## rhombohedral BaTiO3, F interstitial defect
r2SCAN with HSE06 band edges results
remark: a lower state may be missing; the host's gap is unsure; the carriers probably lie mostly on the host's atoms
transition level (1-/1+) above Ev: 2.65 eV
transition level (1-/1+) below Ec: 1.30 eV

## tBuNH2 adsorbed on amorphous HfO2 with 6.7 OH per nm², coverage 0.84 per nm², intact
RPBE-D3//r2SCAN+rVV10 results
remark: not checked against measurements; one small patch, and a learned potential made the glass
adsorption energy (negative if bound): -1.26 eV